DFT results

diamond cubic Si, Se_Si defect, lowest-energy structure taken separately for each charge; HSE06; isotropic principal value of the elastic dipole (positive if it expands the crystal) (charge +1, Fermi level at the valence band top): 3.2 eV
zinc-blende CdS [F-43m], W on Cd's site; r²SCAN (remark: this charge state isn't settled); Bader charge of the W atom (defect charge +1): 1.47 e
in-plane Te divacancy in free-standing monolayer 2H-MoTe₂; r2SCAN+rVV10 (remark: not checked against measurements); formation energy when neutral (from solid Te): 4.99 eV; formation energy when neutral (Mo-rich): 4.32 eV; formation energy when neutral (Te-rich): 4.99 eV
reactant complex of the gas-phase abstraction Ru(cymene)(chd) + OH → Ru(cyclo[C(CH(CH3)2)CHCHC(CH2)CHCH])(chd) + H2O, doublet; chd: 1,3-cyclohexadiene, cymene: p-cymene; PBE0-D3(BJ)//ωB97X-D3(BJ) (remark: not checked against measurements); enthalpy at 298 K relative to the separated reactants: -130.2 kJ/mol
AlN (wurtzite), Mg content 33.3% and Ta content 16.7% of cation sites, cell and ions relaxed to zero stress, single Al₂₄Mg₁₆Ta₈N₄₈ SQS cell; HSE06 (remark: the same calculation in r2SCAN+rVV10 missed its lab check); optical permittivity perpendicular to c: 4.72; optical permittivity along c: 5.08
Ti-doped rocksalt Al₀.₇₅Sc₀.₂₅N with Ti on 12.5% of cation sites and charge-compensating cation vacancies on 4.17%, cell and ions relaxed to zero stress, single Al₂₈Sc₁₂Ti₆N₄₈ SQS cell; r2SCAN+rVV10; mean Bader charge of Al: 2.53 e; mean Bader charge of Sc: 1.89 e; mean Bader charge of Ti: 2.08 e; mean Bader charge of N: -2.21 e
the reaction star-C4* → CCC* + C* on Si-terminated CoSi2(111), star-C4: three bare carbon atoms around a fourth; RPBE//rev-vdW-DF2 (remark: the surface itself rearranges); activation barrier from the adsorbed reactant: 1.27 eV
charge-compensated Gd/Si co-doped polar orthorhombic ZrO₂ (Pca2_1) with Gd on 6.25% and Si on 3.12% of cation sites and vacancies on 1.56% of O sites, at zero stress, single quasirandom Zr₂₉Gd₂SiO₆₃ supercell without domain walls, tensor axes: 1 long axis, 3 along P (P = 0 in fluorite); r²SCAN (remark: not checked against measurements); piezoelectric constant e31: -0.66 C/m²; piezoelectric constant e32: -1.10 C/m²; piezoelectric constant e15: 0.07 C/m²; piezoelectric constant e24: 0.87 C/m²
monoclinic InGaZnO₄ (indium gallium zinc oxide) [#10], Ag_Ga defect, Ga and Zn ordered in rows, charge -1, spin 1/2, about Cs symmetry, nucleus: Ag with 5 O at 2.09 to 2.23 Å, part of the defect and with the most spin; r2SCAN on HSE06 geometries (remark: transition-metal guests' couplings missed their lab check; the orbital term is left out, and may be large); isotropic ¹⁰⁷Ag hyperfine coupling a: 74.6 MHz; axial ¹⁰⁷Ag hyperfine coupling b (A∥ = a + 2b): -31.9 MHz
gaseous Ga(NMe2)2, name: bis(dimethylamido)gallium; ωB97M-V//ωB97X-D3(BJ) (remark: not checked against measurements); vertical ionization energy: 7.29 eV; adiabatic ionization energy: 6.20 eV; vertical electron affinity: 1.12 eV; adiabatic electron affinity: 1.69 eV; anion vertical detachment energy: 2.01 eV
a-SiOCN containing 11 at.% H (Si₄₀O₄₀N₁₈C₁₀H₁₄ cell), reaction Si-N + H2 → Si-H + H-N of one molecule with one Si-N bond, for one 1.75 Å bond chosen to give a low-energy product, with 2 O plus 2 N around the Si under attack and 3 Si around the leaving N, at 125° and 126° to the bond; r2SCAN+rVV10 (remark: barely checked against measurements; the glass is a bond-switching model; probably about 0.2 eV too low, to judge by coupled cluster on molecules); transition-state energy (relative to the free gas and the empty glass): 2.26 eV; activation barrier (from the molecule's lowest state beside the bond): 2.40 eV
amorphous In-Ga-Zn oxide (In:Ga:Zn = 1:3:2), 12 non-hydroxyl O atoms (those within 4 Å of the defect) at interstitial H (charge -1; as a hydroxyl; nearest metals Zn at 2.6 Å, In at 2.6 Å, In at 2.7 Å, Ga at 3.0 Å and Ga at 3.1 Å); r²SCAN (remark: not checked against measurements; a learned potential made the glass; metals trap two of the electrons, and in HSE06 such forms are almost never as stable as charge +1; without the cell's charged background, about 0.2 eV higher per unit of positive charge); mean initial-state O 1s binding-energy shift (relative to the same atoms without the defect): -0.10 eV
surface reaction Al(CH₂CHCH₂)I_ads → Al(CH₂CHCH₂)_ads + I_ads on CoAl(110), Al/Co termination; harmonic transition-state theory on rev-vdW-DF2 (remark: this method missed its lab check on barriers); log10 of the forward rate constant in s⁻¹ (200 °C): 11.3; log10 of the forward rate constant in s⁻¹ (300 °C): 11.5; log10 of the forward rate constant in s⁻¹ (400 °C): 11.6; log10 of the backward rate constant in s⁻¹ (300 °C, per site at unit coverages): 7.8
AlN (wurtzite), Mg content 16.7% and Ta content 8.33% of cation sites, (0001) film, 0% epitaxial strain, one Al₃₆Mg₈Ta₄N₄₈ SQS supercell; PBEsol (remark: not checked against measurements); static permittivity perpendicular to c (at fixed strain): 9.06; static permittivity along c (at fixed strain): 11.14
amorphous In-Ga mixed oxide with a molar In-to-Ga ratio of 3:1, In atom (with a share of the trapped electrons; neighbours O at 2.19, 2.20, 2.27, 2.42 and 2.44 Å; nearest metal In at 2.97 Å; 2.66 Å from the defect) at interstitial H (charge -1; as a hydroxyl; nearest metals In at 2.5 Å, In at 2.7 Å, In at 2.7 Å, In at 2.7 Å and In at 2.8 Å); r²SCAN (remark: such values missed their lab check, which had only other elements; a learned potential made the glass; it may ionize in a larger cell; metals trap two of the electrons, and in HSE06 such forms are almost never as stable as charge +1); quadrupole coupling C_Q of ¹¹⁵In: -207 MHz; field-gradient asymmetry η: 0.36
a-Ta₂O₅ with a surface OH coverage of 4.7 per nm², reaction O-H* + HfCp(OMe)3 → O-Hf(C5H5)(OMe)2* + MeOH (HfCp(OMe)3 = (cyclopentadienyl)trimethoxohafnium), supercell area 1.27 nm², p_gas = 10 Pa; transition-state theory on r2SCAN+rVV10 (remark: not checked against measurements; one patch of a glass that a learned potential made; the slab has a lower form; with estimated vibrations); Arrhenius activation energy of desorption of the gaseous product (250 °C): 1.03 eV; log10 of the prefactor of desorption of the gaseous product in s⁻¹ (250 °C): 19.7; log10 of the rate constant of desorption of the gaseous product in s⁻¹ (250 °C): 9.7
4H-SiC [P63mc], Mg on Si's site, 4H polytype, charge -1, spin 1/2, on the quasi-cubic site of Si, about Cs symmetry, nucleus: Mg with 4 C at 2.06 to 2.18 Å, part of the defect, 2.18 Å from the atom with the most spin; HSE06 (remark: the isotropic part lacks core polarization); principal ²⁵Mg hyperfine value (smallest in size): 1.10 MHz; principal ²⁵Mg hyperfine value (middle in size): 10.1 MHz; principal ²⁵Mg hyperfine value (largest in size): 10.3 MHz
Sc vacancy on the Sc/Si-terminated (001) surface of CrB-type ScSi, unreconstructed surface; PBEsol (remark: not checked against measurements); effective formation energy (against the bulk, stoichiometric crystal at 300 °C): 1.19 eV
5-atom Nb cluster on a single sheet of h-BN, lowest-energy structure found, unreacted with the surface; PBEsol (remark: the same calculation in r2SCAN+rVV10 missed its lab check; the program warned about an electronic state); binding energy per atom against free atoms (positive if bound): 4.84 eV
amorphous In-Ga-Zn oxide (In:Ga:Zn = 2:2:1), O atom (bonded to 3 In and 1 Ga; 3.33 Å from the defect) at interstitial H (charge -1; as a hydroxyl; nearest metals Ga at 2.7 Å, Zn at 2.7 Å, In at 2.9 Å, In at 2.9 Å and In at 3.1 Å); LAK on r2SCAN geometries (remark: such values missed their lab check; a learned potential made the glass; metals trap two of the electrons, and in HSE06 such forms are almost never as stable as charge +1); quadrupole coupling C_Q of ¹⁷O: 3.64 MHz
reaction MoI₄(g) → MoI₃(g) + I(g); B2GP-PLYP-D3(BJ)//ωB97X-D3(BJ) (remark: not checked against measurements); bond dissociation energy at 0 K: 2.65 eV
parallel bilayer of HfSe2 sliding from AbC AbC to AbC BcA stacking, stacking notation starts at the bottom, capitals mark anions; optB86b-vdW (remark: not checked against measurements); lattice constant (fixed at the lone layer's): 3.728 Å
cubic Al [#225], Ti_Al-H_i pair, separated by 1.80 Å, 3 host atoms adjacent to both, 3 Al around H, 108-site supercell; RPBE on rescaled r2SCAN geometries (remark: not checked against measurements; takes r2SCAN's k-mesh correction, which is too large for this functional); binding energy (positive if they attract): 0.219 eV
rutile-phase TiO₂ containing 1 Mg in place of Ti and 1 vacant O site per 8 formula units, most stable configuration found, (001)-oriented film, 0% in-plane biaxial strain, Cm symmetry; PBEsol (remark: not checked against measurements); strain energy relative to the stress-free cell: 0.0 meV per formula unit; mean in-plane stress (positive if tensile): 0.0 GPa
the gas-phase dissociation ScCl2(SMe) → ScCl(SMe) + Cl; CCSD(T)//ωB97X-D3(BJ) (remark: not checked against measurements); bond dissociation energy at 0 K: 5.58 eV
adsorbed BCl₃ on the distorted bare c-TaN(100) surface, molecular adsorption, coverage 0.65 nm⁻²; vdW-DF2 (remark: distant slab atoms move, so it may depend on the cell's size; the thin slab distorts; the surface is metastable, as it has a lower form; a bond of the surface opens); shortest bond from adsorbate B to surface N: 1.48 Å
gas-phase reaction e + RhH(CO)₂ → Rh(CO)₂ + H⁺ + 2e; CCSD(T)//ωB97X-D3(BJ) (remark: not checked against measurements); thermochemical threshold energy at 0 K: 16.59 eV
polar orthorhombic (Pca21) HfO2 with Sc on 12.5% of the cation sites and Nb on 12.5% of the cation sites, stress-free, one quasi-random Hf24Sc4Nb4O64 cell, uniform polarization reversal through the tetragonal structure; LDA (remark: the same calculation in r2SCAN+rVV10 missed its lab check; real films switch at far lower fields); intrinsic coercive field from the path's steepest slope (forward): 16.2 MV/cm; intrinsic coercive field from the path's steepest slope (backward): 17.6 MV/cm
the reaction TaBr5* + SiH3* → TaBr4* + SiH3Br* on Si-terminated TaSi2(10-12); r2SCAN+rVV10//rev-vdW-DF2 (remark: the same calculation in rev-vdW-DF2 missed its lab check; a lower path, on which other bonds change too, may exist; the barrier may be far too high, as the path may not begin at the reactant's lowest pose; only an estimate, as no saddle converged); activation barrier from the separately adsorbed reactants: 1.58 eV
monoclinic HfO2 [P21/c], F on O's site next to a vacancy of O, charge 0, spin 1/2, on the O site with 4 Hf at a mean 2.20 Å and the O site with 3 Hf at a mean 2.08 Å, about C1 symmetry; DD-PBE0 on HSE06 geometries; net spin on all the F atoms: 0.05 electrons; net spin on all the Hf atoms: 0.69 electrons; net spin on all the O atoms: 0.26 electrons
clean monoclinic ZrO₂(1̄11) slab, surface Zr atom (bonded to 6 O and H; 1.3 Å below the adsorbate-free surface's top heavy atom) beside intact adsorbed HfCp(NMe2)3, coverage = 0.75/nm2; HSE06 ΔSCF on r2SCAN+rVV10 geometries (remark: its lab check passed, but had no case like this; its calibration, in a metal, may not carry over; less sure, as electrons probably drifted into a level that the hole pulls down; less sure for a transition metal in a compound); core-level Zr 3d5/2 binding energy (from the vacuum level of the adsorbate-free surface, calibrated to one measured line): 187.01 eV
cubic Pd [#225], (111)[112̄] shear loading, all other σ_ij = 0; r²SCAN (remark: a lower, probably false magnetic state was set aside); strain energy (at 17.5% shear strain): 18.3 meV/atom; strain energy (at 18.4% shear strain): 19.8 meV/atom; strain energy (at 19.2% shear strain): 21.4 meV/atom; strain energy (at 21% shear strain): 24.5 meV/atom; strain energy (at 24.5% shear strain): 30.1 meV/atom